## KTlCl<sub>2</sub> (P-3m1, trigonal)
DFT-PBEsol results
ΔE<sub>f</sub>: -1.46 eV atom⁻¹

## gold, (111) film, about 12 Å thick, with platinum in place of the outermost gold
AM05 results
WF: 5.82 eV